Task: estimate the GFN1-xTB (tight binding) result for PbGe2Si5 (Pmm2, #25).
Answer: average volume per atom 24.8 A^3/atom

Q: What does DFT-LDA give for the magnesium iridium oxide MgIr2O6 (Cmmm, #65)?
A: The density of electronic states g(E) within roughly 0.4 eV on either side of the Fermi level is 0.496 states/eV per atom.